one layer of pseudomorphic Nb on W(110) by r2SCAN+rVV10 (remark: the added element's arrangement is assumed) -> εd − EF of surface-layer Nb 0.77 eV